DFT results

triclinic AlGa4NP4 (space group P1, #1)
functional: r2SCAN+D4
remark: doubtful: it includes the strain energy of another functional's geometry
energy of mixing ΔE_mix (reference states: Al5NP4 and Ga5NP4, both in space group I-4): -7.630 meV per atom

Al2Ga3NP4 (space group C2)
functional: PBE0
remark: doubtful: it includes the strain energy of another functional's geometry
energy of mixing ΔE_mix (reference states: Al5NP4 and Ga5NP4, both in space group I-4): -15.23 meV per atom